DFT results

With DFT (PBEsol), we obtain for V substituting for Ti in SrTiO3 (R3m) (25% V) a lattice constant a of 5.479 Å, a lattice constant c of 6.710 Å, a mean distance from the doped site to its 6 nearest neighbours of 1.905 Å and a change in volume per atom of -1.653 %. Calculations on antimony substituting for silicon (Sb_Si) in monoclinic La2O5Si (sublattice concentration 1/4) with RPBE yield a theoretical widest gap near the Fermi level of 2.233 eV and a theoretical gap between filled and empty levels of 0.640 eV. In experiments on La2O5Si (P21/c), the optical gap is 4.94 eV (undoped, indirect Tauc plot, diffuse reflectance). With DFT (PBE), we obtain for a neutral iridium antisite on the tungsten site (Ir_W) in orthorhombic IrO4W (Cmmm) (24-atom host supercell, chemical potentials taken from the elemental phases) (remark: doubtful: it includes the strain energy of another functional's geometry) a defect formation energy of 3.30 eV. Calculations on monoclinic CsGa2RbS4 (C2) with WC (remark: doubtful: it includes the strain energy of another functional's geometry) yield an energy of mixing from CsGaS2 and RbGaS2 in the C2/c structure of 2.731 meV/atom. Calculations on hexagonal NbP (P63/mmc) with LAK yield a density of states within about 0.4 eV of the Fermi level of 0.436 states/eV per atom. With DFT-LDA, we obtain for the (001) surface of C54 TiSi2 (Fddd) (4.3 Å film) a density of states within about 0.2 eV of the Fermi level of 0.801 states/eV per atom. With HSEsol, we obtain for the monoclinic AgF4H2Na(010) surface (C2/m) (3.5 Å thick layer) a theoretical smallest direct gap of 5.040 eV. With optB88-vdW, we obtain for the orthorhombic Ir3Li(100) surface (Imm2) (6.7 Å thick layer) a work function of 4.20 eV. With DFT-LDA, we obtain for the orthorhombic CoGeNiSi(110) surface (Pmm2) (4.4 Å thick layer) a work function of 4.99 eV. With DFT (PBE), we obtain for TiSi2-type Ge2Ti a density of states within about 0.2 eV of the Fermi level of 0.339 states/eV per atom. With SevenNet-0 (machine-learned potential), we obtain for the alpha-BMo(110) surface (4.4 Å thick layer) a surface energy of 2.30 J/m2. Calculations on orthorhombic LaPt3Zn2 (Cmmm) with SevenNet-l3i5 (machine-learned potential) yield an energy of formation of -0.81 eV/atom. Calculations on orthorhombic CuF8Rh (Imm2) with r²SCAN+rVV10 yield a net moment of 0.20 μB/atom. Calculations on As substituting for Te (next to 3 Hf) in Hf2ZrSe3Te3 (Cm) (11.1% As) with PBE+D3(BJ) (remark: doubtful: the average over energy may be far from the value at the Fermi level itself, and can even change the other way) yield a density of states within about 0.4 eV of the Fermi level of 0.241 states/eV per atom. Calculations on the (100) surface of Ag3PS4 (Pmn21) (15.1 Å film) with LAK yield an electron affinity of 3.59 eV. Calculations on the rhombohedral CrTe2Zn(11-20) surface (R-3m) (7.9 Å thick layer) with DFT (PBEsol) (remark: not the ground state) yield a net moment of 0.97 μB/atom.